Simulation summary

Task: estimate the ωB97M-V/SMD//B3LYP-D4 with no outer waters result for the aqueous equilibrium [WO3(OH)]⁻ + HF + H2O ⇌ [WO2F(OH)2(H2O)]⁻ (remark: not checked against measurements, and ωB97M-V/SMD's mean absolute error on binding constants is 8.1 log units).
Answer: decimal logarithm of the equilibrium constant K at 25 °C 5.6 and standard molar Gibbs energy of reaction at 25 °C -32.1 kJ mol⁻¹